{"formula": "Sr2Ru2NiIrAs4", "sg": "C222", "case": "-1.2% biaxial strain in the (010) plane", "xc": "GGA-PBEsol", "lowest optical phonon at the zone centre (negative if imaginary) [cm⁻¹]": 39.23}
{"formula": "CaMo2O5", "sg": "P21/m", "case": "+1.5% biaxial strain in the (100) plane", "xc": "GGA-PBEsol", "remark": "doubtful: it relaxed to a cell whose proportions differ from the given one's by over 8%", "volume [Å³/atom]": 12.9}
{"formula": "Ga2Te2S3", "sg": "C2/m", "xc": "DFT-LDA", "mean electron mass [m_e]": 0.26}
{"formula": "Cu3Au-type Ni₃Pt", "xc": "HSEsol", "remark": "doubtful: the run may have ended in a false, metastable or unconverged electronic or spin state", "lowest optical phonon at the zone centre (negative if imaginary) [cm⁻¹]": 149.8}